Formula  Functional  Remark  log10 of the desorption rate constant in s⁻¹ at 200 °C  log10 of the desorption rate constant in s⁻¹ at 300 °C  log10 of the desorption rate constant in s⁻¹ at 400 °C
Al(C2H5)F2 on Al/Co-terminated CoAl(110)  detailed balance with unit sticking on optB88-vdW//rev-vdW-DF2  the same calculation in rev-vdW-DF2 missed its lab check on binding energies  -1.0  2.3  4.5
surface-bound CH3CHO on IrSi (011) in the b < a < c axis setting, Si-terminated  detailed balance with unit sticking on r²SCAN+rVV10//rev-vdW-DF2  the same calculation in rev-vdW-DF2 missed its lab check on binding energies  -2.0  1.5  3.9
AlBr3 adsorbed on the Mo (111) facet  detailed balance with unit sticking on optB88-vdW//rev-vdW-DF2  the same calculation in rev-vdW-DF2 missed its lab check on binding energies; some starts fell apart, so it may be short-lived  -25.9  -18.5  -13.3
P(CH3)3 adsorbed on the Cu (111) facet  detailed balance with unit sticking on optB88-vdW//rev-vdW-DF2  the same calculation in rev-vdW-DF2 missed its lab check on binding energies  1.2  3.8  5.6
SiH3N(CH3)2 adspecies on the Si termination of CoSi2(111)  detailed balance with unit sticking on optB88-vdW//rev-vdW-DF2  the same calculation in rev-vdW-DF2 missed its lab check on binding energies  8.0  9.7  10.9
Al(CH3)3 adsorbed on the Rh (111) facet  detailed balance with unit sticking on RPBE//rev-vdW-DF2  the same calculation in rev-vdW-DF2 missed its lab check on binding energies  9.3  10.8  11.8
CH3CHCH2 adsorbed on the Mo/N-terminated (001) surface of β-Mo2N  detailed balance with unit sticking on rev-vdW-DF2  this method missed its lab check on binding energies  1.8  4.7  6.6
SiBr4 adsorbate on (021)-oriented C49 TiSi2 terminated by its Si plane (lattice constants a < c < b)  detailed balance with unit sticking on optB88-vdW//rev-vdW-DF2  the same calculation in rev-vdW-DF2 missed its lab check on binding energies  11.2  12.1  12.6